DFT results

* amorphous In-Ga oxide (In:Ga = 1:1), In atom (with a share of the trapped electrons; neighbours O at 2.02, 2.09 and 2.23 Å; nearest metal Ga at 2.69 Å; 1.57 Å from the defect) at an O vacancy holding one H (charge -1; as H on metal; the missing O was bonded to 3 In and 1 Ga; nearest metals In at 1.6 Å, Ga at 1.7 Å, In at 2.4 Å, In at 2.4 Å and Ga at 3.6 Å): HSE06 ΔSCF on r2SCAN geometries (remark: not checked against measurements; a learned potential made the glass; metals trap two of the electrons, and in HSE06 such forms are almost never as stable as charge +1; without the cell's charged background, about 0.2 eV higher per unit of positive charge) In 3d binding energy relative to the average for indium in the defect-free film -0.15 eV
* non-crystalline In–Ga–Zn oxide with [In]:[Ga]:[Zn] = 4:1:1, In atom (with a share of the trapped electrons; neighbours O at 2.10, 2.13, 2.30 and 2.34 Å; nearest metal In at 3.08 Å; 1.76 Å from the defect) at an O vacancy (charge 0; the missing O was bonded to 4 In; nearest metals In at 1.8 Å, In at 2.0 Å, In at 2.4 Å, In at 2.7 Å and In at 3.6 Å): LAK ΔSCF on r2SCAN geometries (remark: not checked against measurements; a learned potential made the glass; it may ionize in a larger cell) In 3d binding energy relative to the average for indium in the defect-free film -0.56 eV
* InGaZnO₄ (amorphous), In atom (with a share of the trapped electrons; neighbours O at 2.12, 2.13, 2.21 and 2.27 Å; nearest metal In at 2.83 Å; 1.78 Å from the defect) at an O vacancy with one H 3.5 Å away (charge -1; as H on metal; the missing O was bonded to 3 In and 1 Ga; the metals nearest to the vacant site are In at 1.6 Å, In at 1.8 Å, In at 2.2 Å, Zn at 3.5 Å and Ga at 3.6 Å): r2SCAN ΔSCF (remark: not checked against measurements; a learned potential made the glass; metals trap two of the electrons, and in HSE06 such forms are almost never as stable as charge +1; without the cell's charged background, about 0.2 eV higher per unit of positive charge) In 3d binding energy relative to the average for indium in the defect-free film -0.09 eV
* amorphous indium zinc oxide with an atomic In:Zn ratio of 1:1, In atom (neighbours O at 2.07, 2.11, 2.17 and 2.22 Å; H at 1.88 Å; nearest metal Zn at 3.01 Å; 1.88 Å from the defect) at interstitial H (charge -1; as H on metal; nearest metals In at 1.9 Å, Zn at 2.0 Å, In at 2.2 Å, In at 3.0 Å and In at 3.4 Å): LAK ΔSCF on r2SCAN geometries (remark: not checked against measurements; a learned potential made the glass; usually not the lowest form at this charge; includes a lasting rearrangement of the glass; without the cell's charged background, about 0.2 eV higher per unit of positive charge) In 3d binding energy relative to the average for indium in the defect-free film -0.01 eV
* non-crystalline In–Ga–Zn oxide with [In]:[Ga]:[Zn] = 10:1:1, In atom (with a share of the trapped electrons; neighbours O at 2.15, 2.21, 2.27, 2.36 and 2.36 Å; nearest metal In at 2.74 Å; 2.72 Å from the defect) at interstitial H (charge -1; as a hydroxyl; nearest metals Ga at 2.4 Å, In at 2.6 Å, In at 2.7 Å, In at 2.7 Å and In at 3.2 Å): HSE06 ΔSCF on r2SCAN geometries (remark: not checked against measurements; a learned potential made the glass; metals trap two of the electrons, and in HSE06 such forms are almost never as stable as charge +1; includes a lasting rearrangement of the glass; without the cell's charged background, about 0.2 eV higher per unit of positive charge) In 3d binding energy relative to the average for indium in the defect-free film -0.03 eV
* non-crystalline In–Ga–Zn oxide with [In]:[Ga]:[Zn] = 2:3:1, In atom (neighbours O at 2.00, 2.04, 2.08 and 2.12 Å; nearest metal Zn at 2.93 Å; 2.39 Å from the defect) at an O vacancy (charge +2; the missing O was bonded to 3 In and 1 Ga; nearest metals In at 2.4 Å, In at 2.4 Å, In at 2.5 Å, Ga at 2.6 Å and Ga at 2.6 Å): HSE06 ΔSCF on r2SCAN geometries (remark: not checked against measurements; a learned potential made the glass; includes a lasting rearrangement of the glass; without the cell's charged background, about 0.2 eV higher per unit of positive charge) In 3d binding energy relative to the average for indium in the defect-free film 0.34 eV
* non-crystalline In–Ga–Zn oxide with [In]:[Ga]:[Zn] = 2:1:3, In atom (neighbours O at 2.09, 2.13, 2.22, 2.26 and 2.33 Å; H at 1.92 Å; nearest metal Zn at 2.92 Å; 1.92 Å from the defect) at interstitial H (charge -1; as H on metal; nearest metals In at 1.9 Å, In at 2.0 Å, In at 3.0 Å, Zn at 3.5 Å and Zn at 3.6 Å): r2SCAN ΔSCF (remark: not checked against measurements; a learned potential made the glass; usually not the lowest form at this charge; includes a lasting rearrangement of the glass; without the cell's charged background, about 0.2 eV higher per unit of positive charge) In 3d binding energy relative to the average for indium in the defect-free film -0.18 eV
* non-crystalline In–Ga–Zn oxide with [In]:[Ga]:[Zn] = 1:4:1, In atom (neighbours O at 2.04, 2.15, 2.18 and 2.18 Å; H at 1.80 Å; nearest metal Zn at 2.85 Å; 1.8 Å from the defect) at interstitial H (charge -1; as H on metal; nearest metals In at 1.8 Å, Ga at 2.2 Å, Ga at 2.5 Å, Ga at 2.7 Å and In at 2.8 Å): HSE06 ΔSCF on r2SCAN geometries (remark: not checked against measurements; a learned potential made the glass; usually not the lowest form at this charge; includes a lasting rearrangement of the glass; without the cell's charged background, about 0.2 eV higher per unit of positive charge) In 3d binding energy relative to the average for indium in the defect-free film -0.52 eV